Computed values

crystal; symmetry; case; method; result
ordered Ga0.2Al0.8Sb; Imm2; -; r2SCAN+rVV10; "volumetric mass density 4.50 g cm⁻³; formation energy with respect to competing phases 2 meV/atom; E_coh 3.42 eV atom⁻¹"
cadmium metaarsenate (CdAs2O6); P-31m; (10-11) facet; r2SCAN+rVV10; "CBM depth below vacuum (semi-local functional) 5.43 eV; semilocal ionization energy 8.51 eV"
GaCo4Fe; C2/m; (11-2) facet, slab: large; RPBE; RPBE adsorption energy of O -0.124 eV
Mn2RuGe; F-43m; -; r2SCAN; "surface energy for the energetically favored orientation and termination 1.36 J/m²; work function ϕ of the energetically favoured termination of the easiest-to-form crystal face 4.45 eV"